Simulation summary

| Crystal | Symmetry | Case | Theory | Remark | Result |
|---|---|---|---|---|---|
| C3Mo2Tm2 | C2/m, No. 12 | - | r²SCAN | - | E_f -0.5 eV/atom |
| Cu2Hf2In | P42/mnm, No. 136 | - | r²SCAN | the magnetic order is undecided | total magnetic moment per atom 0.1 Bohr magnetons per atom |
| GaMg4Pd(312) slab | I422, No. 97 | - | r²SCAN | - | surface energy γ 0.9 J m⁻² |
| Ho3O6Sc(21-34) slab | R-3, No. 148 | - | band alignment (HSE06, as a correction to r2SCAN) | 4f levels left out | HSE06 conduction band offset relative to GaN 2.95 eV; Ev(GaN) − Ev at the HSE06 level -0.06 eV; minimum carrier injection barrier from GaN at the lowest-energy surface in HSE06 -0.06 eV |
| Sr3In4O9 | R32 | - | r²SCAN | - | crystallographic density Dx 6.13 g/cm3; energy above the convex hull of competing phases 90 meV atom⁻¹; crystal binding energy relative to isolated atoms 4.78 eV/atom |
| Be2MnSi(11-26) slab | R3m, No. 160 | - | r²SCAN | - | surface energy γ 1.5 J m⁻² |
| h-BN | P63/mmc | Cd on B's site | r2SCAN+rVV10, against HSE06's band edges | - | defect acceptor level above the valence band edge 3.03 eV; depth ΔE of the deepest defect level from the closer of Ec and Ev 2.49 eV; defect emission peak energy 2.07 eV; classical capture barrier 2.53 eV |
| Pb16Ti15RuO48 | I4/mmm | - | r2SCANh | the magnetic order is undecided | maximum magnetic moment on an individual atom 1.07 μ_B; μ_0M_s 0.02 T |
| AsSe2 | C2, No. 5 | - | HSE | - | theoretical VBM–CBM gap 1.2 eV |
| CsI3Mg | P63/mmc, No. 194 | - | r2SCAN+rVV10 | - | ionisation energy of a hydrogen-like donor 167.7 meV; aB* of a hydrogen-like donor 6.0 Å; effective static dielectric constant seen by a point charge 8.2 |
| Sr7W4O19 | C2/m | - | HSE | - | total magnetic moment per atom 0.0 Bohr magnetons per atom |
| O6RhSc3 | R-3, No. 148 | - | HSE | - | theoretical Eg (direct) 3.89 eV; bandgap calculated with spin–orbit coupling (SOC) 3.88 eV; crystallographic density Dx 4.80 g/cm3; energy above the convex hull of competing phases -13 meV atom⁻¹ |
| PdY3 | Pnma, No. 62 | - | r2SCAN+rVV10 | - | maximum magnetic moment on an individual atom 0.07 μ_B; μ_0M_s 0.07 T; absolute DOS spin polarization at EF 8 % |
| Sr2PdTiO6 | R-3 | - | r²SCAN | - | total magnetic moment per atom 0.0 Bohr magnetons per atom |
| HfSiTa(131) slab | Fmmm, No. 69 | - | r²SCAN | - | surface energy γ 2.4 J m⁻² |
| Ag2Pd | C2/m, No. 12 | - | r²SCAN | - | total magnetic moment per atom 0.0 Bohr magnetons per atom |